Computed values

r2SCAN meta-GGA run on BiInSe2 in R3m, neutral missing Se atom (V_Se) (site 1 of 2), 28-atom supercell, referenced to the pure elements (remark: doubtful) finished: E_f = 2.1 eV